Computed values

Within LDA, a dilute F impurity in orthorhombic Nb3N [Pnma, No. 62] is found to have a solution energy of F on the N site of -1.68 eV, an enthalpy of solution of F substituting for N at the solubility limit of 2.50 eV and a ΔV per F-for-N substitution of 2.1 Å³.
Cu3POSe3 [Cm] was studied in HSE06, where its calculated E_g equals 1.39 eV.
CsNaTiO3 [Cmcm] was studied in HSE06, where its calculated E_g equals 5.16 eV.
Within an optimally tuned hybrid with spin-orbit coupling, tetragonal Lu2Ba3O6 [I4/mmm, No. 139] is found to have a calculated E_g of 4.67 eV.
rhombohedral W3Ta5 [R-3m, No. 166] (spin-restricted) was studied in r²SCAN, where its formation energy from the elements equals -0.07 eV per atom.
hexagonal Ga3PtPd2Hf3 [P-6, No. 174] was studied in r²SCAN, where its net magnetic moment μ equals 0.00 μB/atom.
The (111) surface plane of L12 Pt3Mg was studied in RPA, on RPBE's structures, where its H adsorption energy (RPA) equals -0.55 eV, its adsorption energy of CO in the random phase approximation equals -1.38 eV and its RPA relative adsorption energy E_ad(H) − E_ad(CO) equals 0.83 eV.
monoclinic ordered Bi2Te1.5Se1.5 [Cm, No. 8] was studied in r²SCAN+rVV10, where its formation energy from the elements equals -0.37 eV per atom.
The (10-1) surface plane of monoclinic Th4GeSb3 [P2/c, No. 13] was studied in r²SCAN, where its E_ad (intact N2, r2SCAN) equals -1.18 eV.
monoclinic Nb40BC28 [C2, No. 5] (spin-restricted) was studied in r²SCAN, where its volume per atom equals 12.9 A^3/atom.
Within r²SCAN, Tm5InGa2 [I4/mcm] is found to have a formation energy from the elements of -0.59 eV per atom.
Within r²SCAN, Mn3Fe [P4/mmm] is found to have a net magnetic moment μ of 1.24 μB/atom.